Calculated properties

| compound | symmetry | system | theory | formation enthalpy [eV] |
|---|---|---|---|---|
| AgInW<sub>2</sub>O<sub>8</sub> | P2/c | neutral point defect v<sub>O</sub>, at (0.37, 0.4, 0.45), Wyckoff 4g, in the O-rich regime | r2SCAN meta-GGA | 4.30 |
| FeNbO<sub>4</sub> | C2/m | neutral point defect v<sub>O</sub>, O-rich chemical potentials, position 4i, (x, y, z) = (0.26, 0, 0.65) | r2SCAN+U | 3.98 |